CsWCl6 (space group R-3) was studied in r2SCAN+U+rVV10, where its mean atoms-in-molecules (AIM) basin volume for Cs equals 36.0 Å³, its mean atoms-in-molecules (AIM) basin volume for W equals 11.6 Å³ and its mean atoms-in-molecules (AIM) basin volume for Cl equals 29.2 Å³.